crystal, symmetry, theory, remark, result
GaTiV2, Ama2, DFT-r2SCAN, -, single-crystal elastic constant C11 258 GPa; single-crystal elastic constant C12 75.8 GPa; single-crystal elastic constant C13 74.2 GPa; single-crystal elastic constant C22 216 GPa; single-crystal elastic constant C23 79.8 GPa; single-crystal elastic constant C33 199 GPa
Al3Pd4Zr, R-3m, DFT-r2SCAN, -, L* 75; colour parameter a* 0.00; color parameter b* 5; chroma (C*ab) 5
GdCuTeS, P21/c, DFT-r2SCAN, -, energy above the convex hull 8 meV atom⁻¹; atomisation energy per atom 4.64 eV atom⁻¹; ρ 7.17 g/cm³; E_form (SOC) -1.346 eV atom⁻¹
Hf6CrSi2, P-62m, DFT-r2SCAN, -, mean atoms-in-molecules (AIM) basin volume for Hf 16.9 Å^3; mean atoms-in-molecules (AIM) basin volume for Cr 21.0 Å^3; mean atoms-in-molecules (AIM) basin volume for Si 24.5 Å^3
AlCdGd3S7, P63, DFT-r2SCAN, -, largest local spin moment inside an integration sphere 6.98 μ_B; average spin splitting within 1 eV below the valence band maximum 0.009 eV; average spin splitting in the lowest 1 eV of unoccupied states 0.006 eV; relative energy of the lowest-lying non-altermagnetic spin structure (lowest altermagnet taken as zero) 0.0 meV per magnetic atom
O6RbSV, P212121, DFT-r2SCAN, -, single-crystal elastic constant C11 55.8 GPa; single-crystal elastic constant C12 19.3 GPa; single-crystal elastic constant C13 23.2 GPa; single-crystal elastic constant C22 29.9 GPa; single-crystal elastic constant C23 24.3 GPa; single-crystal elastic constant C33 32.5 GPa
CoSe6Ta2, P-1, r2SCAN+rVV10, -, single-crystal elastic constant C11 163 GPa; single-crystal elastic constant C12 10.6 GPa; single-crystal elastic constant C13 23.6 GPa; single-crystal elastic constant C22 39.2 GPa; single-crystal elastic constant C23 17.4 GPa; single-crystal elastic constant C33 143 GPa
Pd12SbSc3, P4/mmm, DFT-r2SCAN, -, imaginary part of the interband dielectric function at 3 eV 14; imaginary part of the interband dielectric function at 5 eV 7.4
CuNi, Cm, DFT-r2SCAN, -, mean Bader charge on nickel atoms -0.03 e; mean Bader charge on copper atoms 0.03 e
Ga2PdSr8, C2/m, DFT-r2SCAN, -, minimum Sr–Ga interatomic distance 3.23 Å; minimum Sr–Pd interatomic distance 3.29 Å
Ru3Ta2Zn, P4/mmm, DFT-r2SCAN, -, free-carrier plasma energy without interband screening 2.69 eV; lowest principal unscreened plasma frequency 0.75 eV; ħω of the lowest plasmon 15.84 eV; total solar absorptance of an opaque surface 45 %; fraction of daylight transmitted by a 10-nm-thick film 14 %; spectral width of the hyperbolic regime 0.00 eV
FrF2, I4/mmm, DFT-r2SCAN, -, calculated bandgap energy 2.46 eV
double perovskite Ba2HoO6Sb, -, DFT-HSE06, 4f levels left out, calculated direct band gap 5.61 eV; calculated SOC-corrected band gap 5.60 eV; calculated smallest direct gap including spin–orbit coupling (SOC) 5.60 eV
Al9CaY2, R-3m, DFT-r2SCAN, -, position of the reflectivity dip 510 nm; dip reflectance 62 %
Au5N2Sr12, C2/m, DFT-r2SCAN, -, zz component of the N electric-field-gradient tensor in its principal axis system -0.45 ×10²¹ V/m²; asymmetry parameter of the electric field gradient at N 0.49; magnitude of CQ(N) 0.224 MHz; N NQR frequency ν_NQR (highest line) 0.196 MHz
BH3Se, Pmc21, r2SCAN+rVV10 shifted to the HSE06 gap, -, refractive index na at 589 nm 2.08; refractive index nb at 589 nm 1.84; refractive index nc at 589 nm 1.82
HfZrAu, I4mm, DFT-r2SCAN, -, hafnium 5d density of states at the Fermi energy per eV per hafnium atom 0.24; zirconium 4d density of states at the Fermi energy per eV per zirconium atom 0.35; gold 5d density of states at the Fermi energy per eV per gold atom 0.045
InPt3Si4Y2, P-4m2, DFT-r2SCAN, -, incompressibility 144 GPa
La2MgAlO6, R-3, DFT-r2SCAN, -, density of states at the Fermi level 0.37 per eV per atom
C2CsO6Pr, P-1, DFT-r2SCAN, -, mean Bader charge on cesium atoms 0.91 e; mean Bader charge on praseodymium atoms 2.35 e; mean Bader charge on carbon atoms 2.34 e; mean Bader charge on oxygen atoms -1.32 e
B3CoMo, Cmcm, DFT-r2SCAN, -, molybdenum 4d density of states at the Fermi energy per eV per molybdenum atom 0.59; cobalt 3d density of states at the Fermi energy per eV per cobalt atom 0.69; boron 2p density of states at the Fermi energy per eV per boron atom 0.11
Ag2Zn3Ga2, C2/m, DFT-r2SCAN, -, "Ag 4d orbital occupancy per atom 9.8; silver 4d band centre (filled states only, Fermi level at zero) -5.56 eV; Zn 3d orbital occupancy per atom 10; zinc 3d band centre (filled states only, Fermi level at zero) -7.86 eV; Ga 4s orbital occupancy per atom 1.4; gallium 4s band centre (filled states only, Fermi level at zero) -6.18 eV"
Cl6HgSbTl, P-31c, r2SCAN+rVV10, -, energy above the convex hull 65 meV atom⁻¹; atomisation energy per atom 2.52 eV atom⁻¹; ρ 4.43 g/cm³; E_form (SOC) -0.961 eV atom⁻¹
Au4HfPd2, C2/m, DFT-r2SCAN, -, "Hf 5d orbital occupancy per atom 2.9; hafnium 5d band centre (filled states only, Fermi level at zero) -3.28 eV; Pd 4d orbital occupancy per atom 9.4; palladium 4d band centre (filled states only, Fermi level at zero) -2.70 eV; Au 5d orbital occupancy per atom 9.7; gold 5d band centre (filled states only, Fermi level at zero) -4.61 eV"